Computed values

* single W atom adsorbed on the Au(111) surface at a biaxial tensile strain of 3%: r2SCAN+rVV10 (remark: the adatom is metastable, as it's lower once it enters or rearranges the surface) nearest-neighbour distance to Au at the preferred adsorption site 2.51 angstrom, adatom z coordinate at its ground-state site, with the clean surface's topmost atom at z = 0 1.26 angstrom, Bader charge at the preferred adsorption site 0.89 e, magnitude of the adatom's Hirshfeld magnetic moment (spin only) at the lowest-energy site 2.88 μ_B